{"compound": "ordered Cd₀.₄Zn₀.₆Se₀.₆Te₀.₄", "space_group": "R3m, no. 160", "system": "keeping the Hg₂Zn₃Se₃Te₂ lattice", "method": "DFT-HSE06", "computed band-gap energy [eV]": 0.82}